a free-standing (101) film of 5 cation layers cut from tetragonal (P42/nmc) Hf0.5Zr0.5O2 (indexed on a 3.6 × 3.6 × 5.2 Å cell, Hf and Zr in alternate planes, with 4 HF taken up on each face per 45 Å² cell) was studied in one-shot HSE06 on r2SCAN+rVV10 orbitals and geometries (remark: not checked against measurements; it may have no barrier to the lower form; sensitive to the arrangement of H; only metastable; the k-mesh can miss a band edge), where its ionisation energy on the higher-vacuum-level side equals 8.11 eV, its ionisation potential referenced to the lower of the two faces' vacuum levels equals 8.08 eV, its depth of the conduction band minimum below the higher of the two surface vacuum levels equals 1.86 eV, its EA (lower-vacuum-level face) equals 1.83 eV and its calculated E$_g$ (counting any surface states) equals 6.25 eV. Within LAK + Boltzmann transport with a constant mean free path, SrAg$_5$ (P6/mmm) (r2SCAN structure) (remark: not checked against measurements) is found to have a transverse orbital magnetoresistance ratio averaged over three axes for field times mean free path of 100 T nm of 4.4 %, a transverse orbital magnetoresistance ratio averaged over three axes for field times mean free path of 1000 T nm of 67 %, a longitudinal orbital magnetoresistance Δρ/ρ at Bℓ = 100 T nm, averaged over three axes of 2.3 % and a longitudinal orbital magnetoresistance Δρ/ρ at Bℓ = 1000 T nm, averaged over three axes of 27 %. a (001) SrO/BaO superlattice in the rock-salt structure (2 and 2 cation planes in turn, stress-free, space group P4/nmm) was studied in HSE06 on r2SCAN+rVV10 geometries (remark: not checked against measurements), where its calculated E$_g$ equals 3.53 eV. Within scalar-relativistic r2SCAN, a free pair of neutral sodium and gold atoms (lowest electronic state found, classical scattering by the repulsive part of the potential, Na striking Au at rest, by laboratory energy) (remark: not checked against measurements) is found to have a nuclear stopping cross section per target atom at a projectile energy of 112 eV of 79.1 eV Å², a nuclear stopping cross section per target atom at a projectile energy of 335 eV of 143 eV Å², a nuclear stopping cross section per target atom at a projectile energy of 1117 eV of 245 eV Å² and a nuclear stopping cross section per target atom at a projectile energy of 3350 eV of 366 eV Å². Within HSE06 hybrid DFT, tin on the gallium site with added fluorine near the interface of a-Al$_2$O$_3$ on a-InGaZnO$_4$ (2.5 Å into the amorphous InGaZnO4 from interface 1) (remark: one site in one model; includes a wider rearrangement of the stack; not checked against measurements) is found to have a reaction energy of passivation with F$_2$ as the atomic reservoir, E$_F$ at midgap of amorphous InGaZnO$_4$ (negative if exothermic) of -2.06 eV and a defect passivation energy using HF precursor, 1/2 H$_2$ released, mid-gap Fermi level of amorphous InGaZnO$_4$ (negative = energy released) of 0.84 eV. Within scalar-relativistic r2SCAN, a free pair of neutral nitrogen and rubidium atoms (lowest electronic state found, positive if the Rb end is positive) is found to have a μ(R = 0.45 Å) of 0.08 D, a μ(R = 0.5 Å) of -1.14 D, a μ(R = 0.6 Å) of -1.50 D, a μ(R = 0.7 Å) of -1.04 D, a μ(R = 0.8 Å) of -0.19 D and a μ(R = 0.9 Å) of 0.84 D. Within ωB97M-V//ωB97X-D3(BJ), anion dissociation (PHF$_2$⁻ → PHF⁻ + F, gas phase) (remark: not checked against measurements; the ion is at best metastable) is found to have an E$_{diss}$ at 0 K of 4.19 eV. Within DFT (PBEsol), Y/Ta co-doped tetragonal Hf$_{0.5}$Zr$_{0.5}$O$_2$ (P42/nmc) with 3.12% Y and 3.12% Ta on the cation sites (stress-free, one quasi-random Hf15Zr15YTaO64 cell) (remark: not checked against measurements) is found to have a mean high-frequency relative permittivity of 5.38.